First-principles data

Hf3ZrN [Cm, monoclinic], dilute As solute / DFT (r2SCAN) / solution energy of As relative to its pure element: -0.08 eV / enthalpy of solution of As at saturation: 3.18 eV / As solute misfit volume ΔV: -8.3 Å^3
Zr6N5 [C2/m], dilute As solute / DFT (r2SCAN) / solution energy of As relative to its pure element: 0.47 eV / enthalpy of solution of As at saturation: 3.36 eV / As solute misfit volume ΔV: 15.6 Å^3
CoNi7Si8 [P-1], dilute As solute / DFT (r2SCAN) / solution energy of As relative to its pure element: 0.35 eV / enthalpy of solution of As at saturation: 0.52 eV / As solute misfit volume ΔV: 3.5 Å^3
FeCo4 [I4/m, tetragonal], dilute As solute / DFT (r2SCAN) / solution energy of As relative to its pure element: 0.28 eV / enthalpy of solution of As at saturation: 0.69 eV / As solute misfit volume ΔV: 2.1 Å^3
ordered Hf0.25Zr0.75C [Pm-3m, cubic], dilute As solute / DFT (r2SCAN) / solution energy of As relative to its pure element: 0.06 eV / enthalpy of solution of As at saturation: 2.01 eV / As solute misfit volume ΔV: 14.1 Å^3
FeIr2 [Immm, orthorhombic], dilute As solute / DFT (r2SCAN) / solution energy of As relative to its pure element: 0.58 eV / enthalpy of solution of As at saturation: 1.40 eV / As solute misfit volume ΔV: 1.3 Å^3
Ti4C3 [C2/m, monoclinic], dilute As solute / DFT (r2SCAN) / solution energy of As relative to its pure element: -0.16 eV / enthalpy of solution of As at saturation: 2.28 eV / As solute misfit volume ΔV: 14.5 Å^3
D03 Ta3W, dilute As solute / DFT (r2SCAN) / solution energy of As relative to its pure element: -0.44 eV / enthalpy of solution of As at saturation: 1.13 eV / As solute misfit volume ΔV: -2.6 Å^3
Ti8CN2 [C2/m, monoclinic], dilute As solute / DFT (r2SCAN) / solution energy of As relative to its pure element: -0.24 eV / enthalpy of solution of As at saturation: 2.72 eV / As solute misfit volume ΔV: 18.0 Å^3
NbGe [P213, cubic], dilute As solute / DFT (PBEsol) / solution energy of As relative to its pure element: -0.98 eV / enthalpy of solution of As at saturation: -0.16 eV / As solute misfit volume ΔV: -0.7 Å^3
FeCo3B4 [Pm, monoclinic], dilute As solute / DFT (r2SCAN) / solution energy of As relative to its pure element: 3.15 eV / enthalpy of solution of As at saturation: 3.45 eV / As solute misfit volume ΔV: 10.6 Å^3
Zr2Mo2C3 [C2/m], dilute As solute / DFT (r2SCAN) / solution energy of As relative to its pure element: 1.98 eV / enthalpy of solution of As at saturation: 3.03 eV / As solute misfit volume ΔV: 14.8 Å^3
YZr5N4 [C2/m, monoclinic], dilute As solute / DFT (r2SCAN) / solution energy of As relative to its pure element: -0.38 eV / enthalpy of solution of As at saturation: 3.01 eV / As solute misfit volume ΔV: 15.7 Å^3
Zr5BN4 [I4/m, tetragonal], dilute As solute / DFT (r2SCAN) / solution energy of As relative to its pure element: 0.55 eV / enthalpy of solution of As at saturation: 3.22 eV / As solute misfit volume ΔV: 15.9 Å^3
Co10GaB3 [Fm-3m, cubic], dilute As solute / DFT (r2SCAN) / solution energy of As relative to its pure element: -0.24 eV / enthalpy of solution of As at saturation: 0.29 eV / As solute misfit volume ΔV: -0.8 Å^3
B27 titanium monosilicide, dilute As solute / DFT (r2SCAN) / solution energy of As relative to its pure element: -0.34 eV / enthalpy of solution of As at saturation: 0.77 eV / As solute misfit volume ΔV: 1.9 Å^3